r2SCAN+U+rVV10 gives trigonal Co2RbCs3Cl8 [P-3m1] a chlorine 3p occupation number per atom of 5.7 and a band center ε_3p − E_VBM of occupied Cl states of -1.60 eV.